DFT (PBEsol) predicts that Ru5Cu in P-62m (remark: without LO-TO splitting) has a highest Γ-point phonon frequency of 262 cm^-1.

DD-PBE0+SOC predicts that ZnTeO$_4$ in P2/c (biaxial ε$_∥$ = +2.4%, (010) plane) has a calculated minimum direct band gap of 3.430 eV.